Calculated properties

We ran HSE on rhombohedral Cs<sub>2</sub>HfTe<sub>3</sub>O<sub>12</sub> (No. 166) and found that its calculated E<sub>g</sub> (direct) is 3.86 eV, its calculated fundamental gap including spin–orbit effects is 3.39 eV and its calculated minimum direct band gap with spin-orbit coupling is 3.87 eV.